[rev-vdW-DF2//r²SCAN+rVV10] bare cubic TaN(100), distorted, reaction SiMe3(NMe2) → SiMe3* + NMe2* (SiMe3(NMe2) = (dimethylamino)trimethylsilane), 1.54 nm² cell (remark: r2SCAN+rVV10 missed its lab check on barriers; a structure isn't fully relaxed; its electronic state is in doubt; the ideal slab's distortion is peculiar to this cell; the saddle may be that of another motion): activation barrier relative to the adsorbed state = 0.43 eV, TS energy relative to separated reactants = -0.69 eV
[r²SCAN+rVV10] W (110), bare, reaction C4H4N* + H2O → pyrrole + OH* at a full inhibitor layer of pyrrole (bound by pyrrole → C4H4N* + ½ H2; 4.7 per nm²), A = 1.48 nm² per cell (remark: this method missed its lab check on layers' densities and losses): activation barrier relative to the adsorbed state = 0.70 eV, TS energy relative to separated reactants = 0.21 eV, reaction energy from the separated reactants to the adsorbed products = -1.21 eV, ΔE_rxn (separated reactants → separated products) = 0.47 eV, by-product desorption energy = 1.67 eV
[rev-vdW-DF2//r²SCAN+rVV10] H-terminated Ge(100)-(2×1), one H per surface dimer atom, reaction Ge-H* + Hf(NMe2)4 → Ge-Hf(NMe2)3* + HNMe2 (Hf(NMe2)4 = tetrakis(dimethylamido)hafnium), A = 1.28 nm² per cell (remark: r2SCAN+rVV10 missed its lab check on barriers): activation barrier relative to the adsorbed state = 0.21 eV, TS energy relative to separated reactants = -0.39 eV
[r²SCAN+rVV10] β-Si3N4(0001) with 6.0 OH and 6.0 NH per nm², carrying the product of O-H* + Mo(MeCp)(CO)2(NO) → O-Mo(CO)2(NO)* + MeCpH, reaction Mo(CO)2(NO)* + H2 → Mo(CO)(NO)(H2)* + CO, 1.50 nm² cell (remark: not checked against measurements; a higher saddle may lie on the way; the precursor's own reaction is doubtful; the saddle may be that of another motion; the slab has a lower form): activation barrier relative to the adsorbed state = 1.36 eV, TS energy relative to separated reactants = 1.10 eV
[r²SCAN+rVV10] clean TiN(100) surface, reaction [C5H8N]* + Ru(tmm)(CO)3 → [C5H8N]Ru(tmm)(CO)2* + CO (Ru(tmm)(CO)3 = tricarbonyl(trimethylenemethane)ruthenium) at a full inhibitor layer of pentanenitrile (bound by BuCN → C5H8N* + ½ H2; 2.8 per nm²), A = 1.78 nm² per cell (remark: not checked against measurements; its electronic state is in doubt): activation barrier relative to the adsorbed state = 1.89 eV
[r²SCAN+rVV10] Cu (100), bare, reaction [C4H9S]* + Ru(EtCp)2 → EtCp* + [C4H9S]Ru(EtCp) (Ru(EtCp)2 = bis(ethylcyclopentadienyl)ruthenium) at a full inhibitor layer of butanethiol (bound by BuSH → C4H9S* + ½ H2; 5.9 per nm²), A = 1.01 nm² per cell (remark: not checked against measurements; a surface atom is drawn up, over an unknown barrier; an inhibitor lifts off the surface, over an unknown barrier; crowded by its periodic images; from a constrained structure, not a true saddle): activation barrier relative to the adsorbed state = 5.43 eV
[r²SCAN+rVV10] bare Ru(10-10), reaction Hf(NMe2)4 → Hf(NMe2)3* + NMe2* (Hf(NMe2)4 = tetrakis(dimethylamido)hafnium) at a full inhibitor layer of (dimethylamino)trimethylsilane (bound by SiMe3(NMe2) → SiC5H14N* + ½ H2; 2.2 per nm²), 0.92 nm² cell (remark: not checked against measurements; an unconfirmed saddle; crowded by its periodic images; its electronic state is in doubt; r2SCAN+rVV10's magnetism here may be an artefact; the inhibitors move aside, over an unknown barrier): activation barrier relative to the adsorbed state = 2.24 eV
[rev-vdW-DF2//r²SCAN+rVV10] amorphous SiO2 with 4.1 Si-CH3 groups/nm², reaction RuCp2 → Ru(C5H5)* + C5H5* (opening one of the surface's Si-O bonds; RuCp2 = bis(cyclopentadienyl)ruthenium), A = 1.45 nm² per cell (remark: r2SCAN+rVV10 missed its lab check on barriers; may include the release of crowding strain; one patch of a glass that a learned potential made; the saddle may be that of another motion; the slab may have a lower form): activation barrier relative to the adsorbed state = 4.55 eV, TS energy relative to separated reactants = 4.06 eV
[r²SCAN+rVV10] amorphous HfO2 with 6.7 × 10¹⁴ F atoms/cm², reaction F* + Hf(NEtMe)4 → NEtMe* + HfF(NEtMe)3 (Hf(NEtMe)4 = tetrakis(ethylmethylamido)hafnium), A = 1.19 nm² per cell (remark: this method missed its lab check on barriers; a higher saddle may lie on the way; crowded by its periodic images; one patch of a glass that a learned potential made; the slab has a lower form): activation barrier relative to the adsorbed state = 0.57 eV, TS energy relative to separated reactants = -2.30 eV
[optB88-vdW//r²SCAN+rVV10] amorphous Al2O3 with 7.2 OH per nm², reaction SiPh(OMe)3 → SiPh(OMe)2* + OMe* (with one of the surface's OH pulled off it and onto the Si, so that the unit has no bond to the surface; SiPh(OMe)3 = trimethoxy(phenyl)silane), 2.22 nm² cell (remark: r2SCAN+rVV10 missed its lab check on barriers; a higher saddle may lie on the way; one patch of a glass that a learned potential made; the slab has a lower form): activation barrier relative to the adsorbed state = 1.19 eV, TS energy relative to separated reactants = -0.64 eV
[rev-vdW-DF2//r²SCAN+rVV10] bare (001) face of TiSi2 in the C54 structure (Strukturbericht notation), reaction C5H4N* + H2 → pyridine + H* at a full inhibitor layer of pyridine (bound by pyridine → C5H4N* + H*; 3.8 per nm²), A = 1.57 nm² per cell (remark: r2SCAN+rVV10 missed its lab check on layers' densities and losses; a higher saddle may lie on the way; other bonds change too; the slab has a lower form): activation barrier relative to the adsorbed state = 1.33 eV, TS energy relative to separated reactants = 1.19 eV
[RPBE//r²SCAN+rVV10] disordered RuO2/Ru(0001) with 3.8 OH nm⁻², a stand-in for ruthenium's native oxide, reaction O-H* + hexyne → O-(hexyne·H)* (hexyne = 3-hexyne), A = 1.57 nm² per cell (remark: r2SCAN+rVV10 missed its lab check on barriers; a structure isn't fully relaxed; its electronic state is in doubt; one patch of a glass that a learned potential made; other bonds change too; the path was followed in a higher electronic state): activation barrier relative to the adsorbed state = 1.23 eV, TS energy relative to separated reactants = 1.91 eV, largest step barrier relative to a minimum on the path = 2.11 eV
[optB88-vdW//r²SCAN+rVV10] Rh (111), bare, reaction Ru(EtCp)2 → Ru(EtCp)* + EtCp* (Ru(EtCp)2 = bis(ethylcyclopentadienyl)ruthenium) at a full inhibitor layer of (dimethylamino)trimethylsilane (bound by SiMe3(NMe2) → SiC5H14N* + ½ H2; 2.0 per nm²), less one molecule per cell,, A = 0.99 nm² per cell (remark: not checked against measurements; crowded by its periodic images; from a constrained structure, not a true saddle; its electronic state is in doubt; r2SCAN+rVV10's magnetism here may be an artefact): activation barrier relative to the adsorbed state = 1.31 eV
[RPBE//r²SCAN+rVV10] bare Mo(110), reaction C8H10N* + H2 → PhNMe2 + H* at a full inhibitor layer of N,N-dimethylaniline (bound by PhNMe2 → C8H10N* + ½ H2; 2.0 per nm²), 1.54 nm² cell (remark: r2SCAN+rVV10 missed its lab check on layers' densities and losses): activation barrier relative to the adsorbed state = 0.73 eV, TS energy relative to separated reactants = 0.78 eV, largest step barrier relative to a minimum on the path = 1.67 eV, reaction energy from the separated reactants to the adsorbed products = -0.32 eV, ΔE_rxn (separated reactants → separated products) = -0.56 eV, by-product desorption energy = -0.24 eV
[r²SCAN+rVV10] hydroxylated hexagonal La2O3(0001), with 10.0 OH per nm², reaction O-H* + MoCl5 → O-MoCl4* + HCl at a full inhibitor layer of aniline (bound by aniline + OH* → C6H6N* + H2O; 3.3 per nm²), 1.20 nm² cell (remark: not checked against measurements; a surface atom is drawn up, over an unknown barrier; from a constrained structure, not a true saddle; the adsorbed precursor is ionized, so this holds only at about one per cell; the reference layer relaxed to a lower form; the slab has a lower form; the surface has many forms, and lower ones may exist; the true top may be higher): activation barrier relative to the adsorbed state = 1.12 eV
[r²SCAN+rVV10] Cl-terminated Si0.5Ge0.5(100)-(2×1) (one Cl per dimer atom), reaction Cl* + PH2(tBu) → PH(tBu)* + HCl (PH2(tBu) = (tert-butyl)phosphine), A = 1.22 nm² per cell (remark: this method missed its lab check on barriers; a lower, reacted state exists; one random arrangement of the alloy): activation barrier relative to the adsorbed state = 0.76 eV
[HSE06-D3(BJ)//r²SCAN+rVV10] Si(110) slab with one H adsorbed on each Si atom of the top layer, reaction Si-H* + Ge2H6 → Si-GeH3* + GeH4, A = 1.25 nm² per cell (remark: r2SCAN+rVV10 missed its lab check on barriers; a lower path may exist): activation barrier relative to the adsorbed state = 2.51 eV, TS energy relative to separated reactants = 2.14 eV
[rev-vdW-DF2//r²SCAN+rVV10] Co (0001), bare, reaction Mo(cht)(CO)3 → C10H7MoO3* + H* (by C-H scission; Mo(cht)(CO)3 = tricarbonyl(cycloheptatriene)molybdenum), A = 0.84 nm² per cell (remark: r2SCAN+rVV10 missed its lab check on barriers; a higher saddle may lie on the way; a lower path may exist; crowded by its periodic images; other bonds change too): activation barrier relative to the adsorbed state = 0.96 eV, TS energy relative to separated reactants = -1.69 eV
[r²SCAN+rVV10] a-TiO2 (OH coverage 4.1 nm⁻²) after O-H(surf) + Ru(PhEt)(Et-chd)(g) → O-Ru(PhEt)(Et-chd·H)(surf), reaction Ru(PhEt)(Et-chd·H)* + H2 → Ru(Et-chd·H)(H2)* + PhEt (with the co-reactant's H-H bond parted), A = 1.46 nm² per cell (remark: not checked against measurements; a lower path may exist; an approximate top, which may be no true saddle; one patch of a glass that a learned potential made; the precursor's own reaction is doubtful): activation barrier relative to the adsorbed state = 1.28 eV, TS energy relative to separated reactants = 1.19 eV
[r²SCAN+rVV10] hydroxylated monoclinic ZrO2(-111), with 4.5 bridging OH per nm², carrying the product of Ru(chd)(CO)3 → Ru(chd)(CO)2* + CO, reaction Ru(chd)(CO)2* + H2 → Ru(chd)(CO)(H2)* + CO, A = 1.33 nm² per cell (remark: not checked against measurements): activation barrier relative to the adsorbed state = 1.41 eV, TS energy relative to separated reactants = 1.30 eV, reaction energy from the separated reactants to the adsorbed products = 1.01 eV, ΔE_rxn (separated reactants → separated products) = 1.39 eV, by-product desorption energy = 0.37 eV
[HSE06-D3(BJ)//r²SCAN+rVV10] GaN(0001) with 75% of the surface Ga atoms bearing OH and 25% bearing H2O, reaction O-H* + Ru(tmm)(CO)3 → O-Ru(CO)3(tmm·H)* (Ru(tmm)(CO)3 = tricarbonyl(trimethylenemethane)ruthenium), A = 1.05 nm² per cell (remark: r2SCAN+rVV10 missed its lab check on barriers; other bonds change too; the polar slab has an unscreened field; the slab has a lower form): activation barrier relative to the adsorbed state = 1.34 eV, TS energy relative to separated reactants = 0.81 eV
[r²SCAN+rVV10] OH-terminated wz-CoO(0001), 5.7 bridge-bonded OH per nm², a model for cobalt's native oxide, reaction RuCpEt(CO)2 → Ru(C5H5)Et(CO)* + CO (RuCpEt(CO)2 = dicarbonyl(cyclopentadienyl)(ethyl)ruthenium), A = 1.40 nm² per cell (remark: this method missed its lab check on barriers; a higher saddle may lie on the way): activation barrier relative to the adsorbed state = 1.75 eV, TS energy relative to separated reactants = 0.88 eV